First-principles data

formula; symmetry; case; theory; result
orthorhombic ordered InTe0.5S0.5; Ima2, orthorhombic; (001) in-plane biaxial strain of +2.4%, no out-of-plane cell relaxation; r²SCAN; "mean distance to the closest neighbouring atom 2.820 angstrom; min. In–1NN distance 2.514 angstrom; first-shell In bond distance (max.) 4.368 angstrom"
rhombohedral AlCdAsTe; R3m, rhombohedral; in the CdAlSbTe lattice; r²SCAN; "mean distance to the closest neighbouring atom 2.692 angstrom; avg. NN distance at the As site (4 neighbors) 2.679 angstrom"